Compound & Space group & Functional & K0 [GPa] \\
\hline
LaSi2P2N7 & Pmn2_1 & r2SCAN & 97 \\